Computed values

compound	space group	case	functional	remark	substitution energy [eV]
Cs2NbClI5	I4mm	Te substituting for Cl, 1 in 4	r²SCAN+SOC	doubtful: it includes the strain energy of another functional's geometry	1.58
monoclinic Sr2Zr3O8	C2/m	H_O (site 1 of 3), 1 out of 16	DFT-r2SCAN	-	6.02
rhombohedral Al4Zr2C5	R-3m	Fe_Al (site 2 of 2), 1 out of 12	DFT (LDA)	doubtful: it includes the strain energy of another functional's geometry	1.42
tetragonal TaIr4Al5	P4/mmm	Ga_Al (site 2 of 3), 1 out of 20	DFT (LDA)	doubtful: it includes the strain energy of another functional's geometry	0.58
trigonal AlSnO3	P-31m	Ge_Al, 1 out of 6	DFT-HSE06	doubtful: it includes the strain energy of another functional's geometry	4.96
RhBiS	P213	Pb substituting for Bi, 1 in 8	DFT-PBEsol	-	0.47
orthorhombic calcium orthostannate	Pbam	Ga_Sn, 1 out of 8	MACE-MPA-0 (machine-learned potential)	-	0.80
Ti4MoRu3	P4/mmm	Nb substituting for Ti (next to 8 Ru), 1 in 16	DFT-HSE06	-	0.77
orthorhombic silicon disulfide	-	Se_Si, 1 out of 12	SCAN	doubtful: it includes the strain energy of another functional's geometry	3.94
monoclinic AlB3P3As	Pm	Si_As, 1 out of 8	DFT-HSE06	doubtful: it includes the strain energy of another functional's geometry	1.12
Zr6AuGa	Pm-3	Si substituting for Ga, 1 in 4	GAM	doubtful: it includes the strain energy of another functional's geometry	-0.29
rhombohedral Sc2Mn3Al	R-3m	Lu_Sc, 1 out of 8	DFT (LDA)	doubtful: it includes the strain energy of another functional's geometry	0.36
trigonal WTi2SiC4	P3m1	Mo_W, 1 out of 4	optB86b-vdW	doubtful: it includes the strain energy of another functional's geometry	-0.16
tetragonal Hf2NbCN2	I4mm	Ta_Hf (next to 4 C and 2 N), 1 out of 10	TM	doubtful: it includes the strain energy of another functional's geometry	0.94
InGa3N2Sb2	C2	Cd substituting for In, 1 in 4	PET-MAD-S 1.6 (machine-learned potential)	-	0.28
tetragonal Ru2CoNiAl4	P4/mmm	Ir_Ru (site 1 of 2), 1 out of 8	MACE-MPA-0 (machine-learned potential)	-	-0.46
δ-AuSn	-	Ni_Au, 1 out of 16	DFT-PBEsol	-	-0.01
orthorhombic PdSe2	Pbca	Zr substituting for Pd, 1 in 8	SevenNet-l3i5 (machine-learned potential)	-	-1.87
hexagonal TiRh3	P63/mmc	Fe_Rh, 1 out of 18	DFT-PBEsol	-	0.66
Sc3Te2S2	P-1	P substituting for S, 1 in 10	DFT-r2SCAN	-	1.11
monoclinic Pt5Al	C2/m	Cu_Pt (site 2 of 3), 1 out of 30	DFT-PBEsol	-	0.05
ZrMoN2	P-6m2	S substituting for N (next to 3 Mo and 2 Zr), 1 in 16	DFT-r2SCAN	-	0.79
orthorhombic ZnSnPSb	I212121	In_Sn, 1 out of 8	r²SCAN+rVV10	-	-0.20
wolframite-type NiMoO4	P2/c	Rh substituting for Ni, 1 in 4	AM05	not the ground state; doubtful: it includes the strain energy of another functional's geometry	0.10